## cubic GaAl3P4 (space group P-43m, #215), tungsten substitutional on aluminum, chemically ordered alloy
r²SCAN with HSE06 band edges results
remark: such peaks were too low in GaN
emission peak if radiative (hole capture at charge 0): 1.36 eV

## Dy2O3 (space group Ia-3), Ba on Dy's site, on the 8a site with 6 O neighbours at a mean 2.28 Å
r²SCAN with HSE06 band edges + a polaron self-interaction correction results
remark: a charge may not be stable; such peaks were too low in GaN; this method missed its lab check on levels
emission peak if radiative (electron capture at charge 0): 3.22 eV